Computed values

PBEsol on r²SCAN+rVV10 geometries gives an unsupported 5-cation-layer ZrO2 (101) slab cleaved from the tetragonal P42/nmc phase (1 adsorbed HF per face per 45 Å² surface unit cell, indices based on a 3.6 × 3.6 × 5.2 Å unit cell) (remark: not checked against measurements; sensitive to the arrangement of H) a vacuum-level difference ΔE_vac between the two sides (absolute value) of 0.01 eV.
LDA on r²SCAN+rVV10 geometries gives a vacuum-separated HfO2 (001) slab containing 6 cation layers and constructed from the monoclinic structure (space group P21/c) (adsorbate density 1 NH3/26 Å² on each face) (remark: not checked against measurements; sensitive to the arrangement of H) a vacuum-level difference ΔE_vac between the two sides (absolute value) of 0.15 eV.
LDA on r²SCAN+rVV10 geometries gives a vacuum-separated Hf0.5Zr0.5O2 (-111) slab containing 5 cation layers and constructed from the monoclinic structure (space group P21/c) (alternating planes of hafnium and zirconium, uptake of 3 H2O per 44 Å² cell on each face) (remark: not checked against measurements; sensitive to the arrangement of H) a vacuum-level difference ΔE_vac between the two sides (absolute value) of 0.01 eV.